{"compound": "rhombohedral Ca2NBr (calcium nitride bromide)", "space_group": "R-3m", "system": "(11-20) facet, t_film = 7.3 Å", "method": "rSCAN", "remark": "doubtful: it includes the strain energy of another functional's geometry", "E_surf [J/m2]": 0.88}